bare (110) face of molybdenum, Mo(CO)6 adsorbed on a full inhibitor layer of benzenethiol (bound by PhSH → C6H5* + S* + ½ H2; 2.0 per nm²), 10 Pa gas pressure, 1.54 nm² cell by transition-state theory on rev-vdW-DF2//r2SCAN+rVV10 (remark: not checked against measurements; with estimated vibrations) -> log10(equilibrium coverage) of the molecularly adsorbed species at 250 °C, as a fraction of sites and with reactions neglected -9.4
bixbyite In₂O₃, Ni-on-In substitution, at the In site with 6 O neighbors (average distance 2.18 Å), spin moment 0 μB in the +1 charge state and 1 μB in the 0 charge state by DD-r2SCAN (remark: a lower electronic state was found; the host also self-traps holes; such values missed their lab check) -> vertical emission energy for radiative capture of a hole by the defect in charge state 0 0.05 eV, vertical photoionisation energy for hole release from charge state +1 2.39 eV
elementary step hfac* + H₂O* → H(hfac)* + OH* over Ir(111), Hhfac: hexafluoroacetylacetone (enol), hfac: hexafluoroacetylacetonate by RPBE//rev-vdW-DF2 (remark: not checked against measurements) -> energy of reaction with all species adsorbed separately 0.29 eV
electron-impact ion-pair formation from gas-phase RhF(OH) giving Rh(OH)⁺ and F⁻ by r2SCAN-D4//ωB97X-D3(BJ) (remark: not checked against measurements; a ground state's spin is unsure) -> thermodynamic threshold energy at 0 K 9.49 eV
gaseous Re(O)H, name: hydridooxorhenium by PBE0-D3(BJ)//ωB97X-D3(BJ) (remark: a ground state's spin is unsure) -> electronic energy of the quintet relative to the triplet -0.09 eV
a-InZnO (In:Zn = 1:5), O atom (bonded to 2 In and 2 Zn; 3.01 Å from the defect) at an O vacancy (charge +2; the missing O was bonded to 4 Zn; nearest metals Zn at 1.9 Å, Zn at 2.3 Å, Zn at 2.3 Å, Zn at 2.6 Å and Zn at 3.1 Å) by LAK on r2SCAN geometries (remark: such values missed their lab check; a learned potential made the glass) -> NQCC C_Q for ¹⁷O 2.19 MHz
reaction IrCp(CO)2* → IrCp(CO)* + CO* on Si-terminated IrSi(011) (axes b < a < c) by r2SCAN+rVV10//rev-vdW-DF2 (remark: this method puts whole depositions too far uphill) -> energy of reaction with all species adsorbed separately -0.25 eV
hexagonal GaN, O-on-N substitution neighboring a Ga vacancy defect, energetically preferred configuration in each charge state by DFT (r2SCAN) (remark: not checked against measurements) -> lowest eigenvalue of the elastic dipole tensor in charge state -2, with the Fermi level at the VBM (positive for lattice expansion) 0.5 eV, intermediate principal double-force moment of the defect (elastic dipole, positive = expansive), charge -2, Fermi level at the top of the valence band 1.6 eV, most positive principal value of the elastic dipole tensor for charge state -2, Fermi level pinned at the VBM (positive for an expansive defect) 4.7 eV
Au adatom defect in free-standing monolayer MoS₂ (2H phase) by r2SCAN+rVV10 + spin-orbit coupling (remark: such values missed their lab check) -> (+/0) CTL above the VBM 0.37 eV, (+/0) CTL below the CBM 1.35 eV, (+1/0) charge transition level relative to the vacuum level -5.75 eV, (0/−) CTL above the VBM 1.83 eV, (0/−) CTL below the CBM -0.10 eV, (0/-1) charge transition level relative to the vacuum level -4.29 eV
bare RuAl(110), surface Ru atom (bonded to H, 6 Al and 4 Ru, and to C and B of the adsorbate; 0.1 Å above the adsorbate-free surface's top heavy atom; one of 2 alike) beside intact adsorbed BMe3, coverage 1.00 per nm² by PBEsol ΔSCF on r2SCAN+rVV10 geometries (remark: its lab check passed, but had no case like this) -> ΔBE(Ru 3d5/2) vs. the substrate peak 0.19 eV
free-standing ZrO₂ slab (parent phase: tetragonal P42/nmc, orientation: (112), cation layers: 8), both surfaces with 3 × (2 F in place of one O) per 37 Å² cell each, indexed to a 3.6 Å × 3.6 Å × 5.2 Å cell by r2SCAN+rVV10 (remark: not checked against measurements; it may have no barrier to the lower form; only metastable) -> mean bond length of F bound to 3 cations (inside the film) 2.29 Å, mean Bader charge of F bound to 3 cations (inside the film) -0.81 e
the reaction SiClI2* → SiI2* + Cl* on Si-terminated hexagonal MoSi2(10-11) by r2SCAN+rVV10//rev-vdW-DF2 (remark: the same calculation in rev-vdW-DF2 missed its lab check; the surface itself rearranges) -> reaction barrier measured from the adsorbed reactant 0.62 eV
Cr diffusion in fcc Au (bulk) by RPBE (remark: the same calculation in r2SCAN missed its lab check) -> Cr–V pair migration energy (Au sites) 0.80 eV
aqueous cleavage of the Si-N bond of Si(OH)3-N(SiH3)2 (a cluster model of silicon nitride) by water (helped by NH4⁺), 3 extra explicit H2O, [etchant] = 1 M, associative pathway by ωB97M-V/SMD//B3LYP-D4 (remark: this method missed its lab check; ωB97M-V's Si-N barriers are far below those from measured etch rates) -> gas-phase electronic term ΔE‡_gas of the Gibbs energy of activation at 25 °C -18.9 kJ/mol, solvation part of ΔG_act (continuum model, T = 25 °C) 52.1 kJ/mol, zero-point energy contribution to the Gibbs free energy of activation at 25 °C 4.6 kJ/mol, thermal enthalpy term in the activation free energy at 25 °C -5.4 kJ/mol, −TΔ‡S (25 °C) 66.7 kJ/mol
β-Si₃N₄, Fe interstitial, μ_tot(q = -2) = 2 μB, μ_tot(q = -3) = 1 μB by HISS (remark: the same atoms are lower as another defect; may be a broken-symmetry spin state; the carrier changes its orbital on the way; such barriers missed their lab check, and real ones can be far lower) -> classical barrier to electron trapping by the defect in charge state -2, from configuration-coordinate curves 0.13 eV, activation barrier for capture of an electron at charge -2, Marcus model 0.11 eV
SiMe3(NHSiMe3) adsorbed on Si(100)-(2×1), with one Cl on each dimer atom, non-dissociative adsorption, θ = 0.85 nm⁻² by r2SCAN+rVV10 -> shortest non-bonded adsorbate H to surface Cl distance 2.99 Å
4H-SiC (P6₃mc, hexagonal), Au interstitial, spin state with total moment 0 μB for defect charge +1 and 1 μB for defect charge 0, metastable form of the defect at charge +1 by DD-r2SCAN (remark: one charge is never the lowest (negative U); such values missed their lab check) -> full width at half maximum of the emission band at 0 K for electron capture at charge +1 0.35 eV, FWHM at 0 K of the luminescence from hole capture by a centre of charge 0 0.33 eV
ZrB₂ (P6/mmm, hexagonal), structure type AlB₂, shear plane (112̄0), shear direction [0001], other σ_ij = 0 by DFT (r2SCAN) -> volumetric strain at a shear strain of 21% 4.4 %
a-GaZnO (Ga:Zn = 5:1), O atom (bonded to 2 Ga and 1 Zn; 3.42 Å from the defect) at interstitial H (charge -1; as a hydroxyl; nearest metals Ga at 2.4 Å, Ga at 2.6 Å, Ga at 2.6 Å, Ga at 2.8 Å and Zn at 2.8 Å) by LAK on r2SCAN geometries (remark: such values missed their lab check; a learned potential made the glass; it may ionize in a larger cell; metals trap two of the electrons, and in HSE06 such forms are almost never as stable as charge +1; includes a lasting rearrangement of the glass) -> NQCC C_Q for ¹⁷O 4.75 MHz
2×1-reconstructed clean Ge(001) surface at +1.5% biaxial in-plane strain, reaction AsH3(g) → AsH2* + H* (dissociative adsorption) at the two atoms of one dimer (bare Ge and bare Ge), 2.64 nm² supercell by rev-vdW-DF2//r2SCAN+rVV10 (remark: r2SCAN+rVV10 missed its lab check on barriers) -> activation energy with respect to the adsorbed reactant 0.70 eV, ΔE‡ measured from the infinitely separated reactants 0.08 eV, reverse barrier height E_b,rev 1.48 eV
tetragonal (P42/nmc) Hf0.5Zr0.5O2 with Sn on 6.25% of the cation sites, clamped to the polar phase's (001) plane at -2% biaxial strain, in its own lowest orientation, one quasi-random Hf15Zr15Sn2O64 cell by r2SCAN+rVV10 (remark: the tetragonal cell is distorted, and is tetragonal only on average) -> average Bader charge of Sn 2.60 e, average Bader charge of Hf 2.73 e, average Bader charge of Zr 2.70 e, average Bader charge of O -1.35 e
cerium-doped Hf₀.₅Zr₀.₅O₂ in the polar Pca2_1 phase, Ce on 6.25% of cation sites, zero external stress, single Hf₁₅Zr₁₅Ce₂O₆₄ SQS cell, lowest-lying free (unconstrained) switching path found, 32-f.u. cell by r2SCAN+rVV10 (remark: not checked against measurements; its saddle is one of uniform reversal) -> energy barrier to polarisation reversal, ΔE_b 49.7 meV per formula unit
product complex of the gas-phase reaction Si(CH3)3(N(CH3)2) + B(OH)(OSiH3)2 → Si(CH3)3(OB(OSiH3)2) + HN(CH3)2, singlet; second reactant: a molecular model of boron's hydroxyl; surface modeled: silica by r2SCAN-D4//ωB97X-D3(BJ) (remark: not checked against measurements) -> H − H(separated reactants) at 298 K -119.9 kJ/mol
monolayer WS₂ with an adsorbed Mo_6 cluster, most stable configuration found, no reaction with the surface by rev-vdW-DF2 (remark: the same calculation in r2SCAN+rVV10 missed its lab check; rests on an intact structure that is metastable against reacting with the surface) -> dissociation energy for loss of one atom as an isolated adatom 4.55 eV
TaSi₂ (P6₂22, hexagonal), S_Si at the (0001) stacking fault, displacement vector 1/6[21̄1̄0] by DFT (r2SCAN) -> sulfur Bader net charge at the nearest site to the fault plane -1.09 e, d_min(S–X) at the site nearest the fault plane, X = any neighboring atom 2.549 Å, QTAIM charge of S at a site remote from the fault -1.08 e, distance between S and its closest neighboring atom, far from the fault 2.545 Å, relaxation volume Ω_rel in the bulk-like region distant from the fault -0.2 Å^3
Cu2O (Pn-3m), Ru on Cu's site by hybrid DFT (HSE06) -> zero-phonon line for electron capture in charge state +1 1.39 eV, structural relaxation energy after a defect of charge +1 captures an electron 0.09 eV, photoluminescence peak energy for radiative recombination of a conduction-band electron with the defect in charge state +1 1.30 eV, full width at half maximum of the emission band at 300 K for electron capture at charge +1 0.16 eV
Cu(100) (clean surface), ordered monolayer of the carboxylic acid C12H24O2 (R-COOH → RCOO* + ½ H2, R = undecyl), grafting density 4.51 molecules/nm², 2 per simulation cell by BEEF-vdW on rev-vdW-DF2 geometries (remark: not checked against measurements) -> energy of reaction per attached molecule starting from the unfunctionalised substrate and the gas (negative if downhill) -1.44 eV, work function Φ of the uncoated substrate 4.73 eV
non-crystalline Y₂Si₂O₇, reaction Y-O + H2O → Y-OH + H-O of one molecule with one Y-O bond, single 2.32 Å bond chosen for low E_TS, 8 O around the attacked Y, 1 Si and 2 Y around the leaving O, whose other bonds make 100° and 163° with this one by r2SCAN+rVV10 (remark: this method missed its lab check on reaction energies; a learned potential made the glass; other bonds change too; the search is unsure in glasses with a metal; the attacked bond doesn't fully break) -> ΔE_rxn (vs. free molecule + empty glass, negative = favourable) -1.49 eV
adlayer of dmap on Ni/Si-terminated NiSi(111), 1.54 nm² cell, dmap: 1-dimethylamino-2-propoxide by optB88-vdW//rev-vdW-DF2 (remark: not checked against measurements) -> adlayer energy of formation normalised per adsorbate, 0.6 adsorbates per nm², reference gases CH₄, H₂O, NH₃ and H₂ 2.28 eV, adlayer energy of formation normalised per adsorbate, 1.3 adsorbates per nm², reference gases CH₄, H₂O, NH₃ and H₂ 2.36 eV, adlayer energy of formation normalised per adsorbate, 1.9 adsorbates per nm², reference gases CH₄, H₂O, NH₃ and H₂ 2.44 eV, adlayer energy of formation normalised per adsorbate, 2.6 adsorbates per nm², reference gases CH₄, H₂O, NH₃ and H₂ 2.37 eV, adlayer energy of formation normalised per adsorbate, 3.9 adsorbates per nm², reference gases CH₄, H₂O, NH₃ and H₂ 2.90 eV
an isolated pair of neutral C and Se atoms, lowest electronic state found, head-on collision, by centre-of-mass energy by scalar-relativistic Hartree-Fock (remark: not checked against measurements) -> minimum interatomic separation R_min in a collision at 1 eV 1.341 Å, minimum interatomic separation R_min in a collision at 3 eV 1.299 Å, minimum interatomic separation R_min in a collision at 10 eV 1.187 Å, minimum interatomic separation R_min in a collision at 30 eV 1.027 Å, minimum interatomic separation R_min in a collision at 100 eV 0.796 Å, minimum interatomic separation R_min in a collision at 300 eV 0.568 Å
O vacancy occupied by two H in amorphous In-Ga-Zn oxide with In:Ga:Zn = 3:1:1, site average, E_F at the conduction-band edge, referenced to ½O₂ and ½H₂ by DFT (r2SCAN) (remark: a learned potential made the glass; not checked against measurements) -> formation energy of the defect in the +2 charge state 1.97 eV, formation energy of the defect in the 0 charge state 3.95 eV
organosilicate glass (SiCOH) with one methyl group to each Si (modelled as Si22C22O33H66), one triplet O2 molecule by r2SCAN on r2SCAN+rVV10 geometries (remark: not checked against measurements; the glass is a bond-switching model; the search can miss sites where the gas takes an electron or reacts) -> solution energy at the most stable site (relative to the free gas, negative if bound, median of 5 cells) -0.06 eV